gaseous PH3 (10 Pa mixed with 100 Pa of N2) was studied in unimolecular rate theory on ωB97M-V//PBE0-D3(BJ) (remark: this method missed its lab check on main-group rates), where its log10 of an upper bound on the total one-step unimolecular decomposition rate in s⁻¹ at 100 °C equals -37.0, its log10 of an upper bound on the total one-step unimolecular decomposition rate in s⁻¹ at 200 °C equals -26.9, its log10 of an upper bound on the total one-step unimolecular decomposition rate in s⁻¹ at 300 °C equals -20.3 and its log10 of an upper bound on the total one-step unimolecular decomposition rate in s⁻¹ at 400 °C equals -15.7.